First-principles data

one-shot HSE06 on r2SCAN+rVV10 orbitals and geometries gives a freestanding (110)-oriented nonpolar Pbcn ZrO$_2$ thin film with a thickness of 2 cation layers (hkl relative to a 5.0 Å × 5.6 Å × 5.2 Å cell, unpassivated, symmetry enforced) (remark: not checked against measurements; the Pbcn crystal isn't quite a minimum; keeps its phase only while its symmetry is held; the k-mesh can miss a band edge) a VBM depth below the mean vacuum level of the two faces of 7.43 eV, an electron affinity E$_{vac}$ − E$_C$ (avg. of both sides) of 1.68 eV and a calculated band gap (counting any surface states) of 5.75 eV.
r2SCAN+rVV10 predicts that a substrate-free Hf$_{0.5}$Zr$_{0.5}$O$_2$ film 6 cation layers thick, cut parallel to the (101) plane of the tetragonal P42/nmc crystal (indexed on a 3.6 × 3.6 × 5.2 Å cell, Hf and Zr in alternate planes, bare, doped with 2 N for O and 1 O vacancy per 45 Å² cell, dopants in the outermost cation layer) (remark: not checked against measurements; the doped film is only metastable; the k-mesh can miss a band edge) has an ionization potential (IP) at the face nearest the dopants of 6.32 eV, an energy from the valence band maximum to the vacuum level at the far face of 6.12 eV, an E$_{vac}$ − E$_{CBM}$ at the surface near the dopants of 2.97 eV, an electron affinity of the far surface of 2.77 eV and a calculated band gap (counting any surface states) of 3.36 eV.
one-shot HSE06 on r2SCAN+rVV10 orbitals and geometries gives a polar o-phase (Pca21) HfO$_2$ (100) film with 6 layers of metal ions and vacuum on both sides (polar axis along c, 2 O replaced by NH on each surface per 25 Å² cell) (remark: this method missed its lab check; sensitive to the arrangement of H; the k-mesh can miss a band edge) an average bulk-referenced IP of the two surfaces of 6.67 eV.